Formula	Case	Theory	Remark	Result
oxygen vacancy in amorphous In–Ga–O (In:Ga = 1:5)	number of atoms: 180, sample index: 7, Fermi level: CBM, reference: ½O2	DD-PBE0	a learned potential made the glass; not checked against measurements	formation plus migration energy for long-range diffusion, from the lowest-energy site, charge state +2 5.26 eV
a-InGaZnO4	O atom (of a hydroxyl; neighbours Zn at 1.98 Å (which has 4 O), In at 2.32 Å (6 O), In at 2.37 Å (7 O); H at 0.990 Å; 0.99 Å from the defect) at interstitial H (charge -1; as a hydroxyl; nearest metals In at 2.6 Å, Zn at 2.6 Å, Ga at 2.7 Å, In at 2.7 Å and In at 2.7 Å)	LAK ΔSCF on r2SCAN geometries	a learned potential made the glass; metals trap two of the electrons, and in HSE06 such forms are almost never as stable as charge +1; without the cell's charged background, about 0.2 eV higher per unit of positive charge	O 1s binding energy relative to the average for oxygen in the defect-free film 0.07 eV
CH3CH* + O* → CH2CH* + OH* on Rh(211)	-	rev-vdW-DF2	this method missed its lab check	energy barrier measured from the isolated adsorbed reactants 0.98 eV
gas-phase dissociation InMe2(NH3)⁻ (in loosely held pieces) → InMe(NH3) + CH3⁻	-	ωB97M-V//ωB97X-D3(BJ)	not checked against measurements	dissociation energy D_0 2.15 eV
one cobalt atom on an unsupported 1T-phase HfSe2 monolayer with one selenium vacancy on the upper side	-	RPBE on r2SCAN+rVV10 geometries	the same calculation in r2SCAN+rVV10 missed its lab check	−ΔE_ads at the most stable site, relative to the free atom 3.80 eV; ETS (through-sheet penetration, free atom = 0) -2.23 eV; energy change from an adatom on the pristine sheet to the most stable site -0.89 eV; energy at the through-sheet saddle point with respect to an adatom on the defect-free sheet 0.68 eV
bcc Mo(211) slab with one N adsorbate atom per surface supercell	surface area per cell: 146 Å²	r2SCAN meta-GGA	-	mean length of the Mo–N bonds joining the added atoms to the substrate 1.98 angstrom
a free-standing (0001) film of 6 cation layers cut from wurtzite (P63mc) GaN	2×2 cell, with 3 × (NH2⁻ added on the positive face and H⁺ added on the negative face) per 35 Å² cell	one-shot HSE06 on r2SCAN+rVV10 orbitals and geometries	this method missed its lab check; sensitive to the arrangement of H; the k-mesh can miss a band edge	ionisation energy from the bulk band edge (polarisation's positive face) 6.24 eV; bulk-referenced ionization potential of the negatively polarized surface 4.82 eV
a-Ga-Zn-O (cation ratio Ga:Zn = 5:1)	Ga atom (neighbours O at 1.81, 1.84, 1.86 and 1.94 Å; nearest metal Ga at 3.06 Å; 3.1 Å from the defect) at an O vacancy (charge +1; the missing O was bonded to 2 Ga and 2 Zn; nearest metals Ga at 2.0 Å, Ga at 2.1 Å, Zn at 2.5 Å, Zn at 2.7 Å and Ga at 3.1 Å)	HSE06 on r2SCAN geometries	a learned potential made the glass; this form is never the stable one in HSE06	s-like net spin within the atom's PAW radius 0.006 electrons; α minus β p-electron population in the atom's PAW sphere 0.003 electrons; on-site d spin population (PAW sphere) 0.001 electrons